Computed values

Ba2SiSe5 (Cm)
functional: MS-B86bl
electron band mass: 1.47 m₀

calcium metatantalate (CaTa2O6) (C2/m)
functional: r2SCAN+D3(BJ)-ATM
electron band mass: 1.21 m₀

MgHgS2 (R3m)
functional: LMBJ
electron band mass: 0.23 m₀

K2CdFCl3 (Immm)
functional: HSE06 hybrid DFT
electron band mass: 0.46 m₀

LaH2I (R-3m)
functional: rVV10
electron band mass: 2.07 m₀

Pb2CdSnTe4 (R3m)
functional: optB88-vdW
electron band mass: 0.17 m₀

MgPbP2O8 (C2/m)
functional: WC
remark: doubtful
electron band mass: 0.85 m₀

Na2HgSiS4 (I-42m)
functional: DFT (PBEsol)
electron band mass: 0.24 m₀

Zn3S2Te (R3m)
functional: r2SCAN meta-GGA
electron band mass: 0.17 m₀

Pb7Se2Te5 (C2/m)
functional: rVV10
remark: doubtful
electron band mass: 0.12 m₀

MgBe2Zn2Te5 (R3m)
functional: DFT (PBEsol)
remark: doubtful
electron band mass: 0.14 m₀

Be3Hg2Se3Te2 (Cm)
functional: mTASK
electron band mass: 0.24 m₀

Rb2LiBi (Cmcm)
functional: r2SCAN+SOC
electron band mass: 0.12 m₀

KrH2 (P42/mnm)
functional: rVV10
electron band mass: 0.70 m₀

Rb2CdFCl3 (Immm)
functional: HSE06 hybrid DFT
electron band mass: 0.46 m₀

Cs2V2Br5Cl (Amm2)
functional: r2SCAN meta-GGA
remark: not the ground state; doubtful
electron band mass: 2.00 m₀